DFT results

* tetragonal ordered Sc0.5Al0.5N (I41/amd), (001) biaxial strain, ε = +0.75%: r²SCAN volume 10.1 Å³/atom
* monoclinic La2CrMoO8 (C2): MACE-MPA-0 (machine-learned potential) highest zone-centre vibration of the computed cell 787.9 cm⁻¹